Computed values

DFT (r2SCAN) gives ScMnNi<sub>4</sub> [F-43m] a single-crystal elastic constant C11 of 247 GPa, a single-crystal elastic constant C12 of 122 GPa and a single-crystal elastic constant C44 of 87.6 GPa.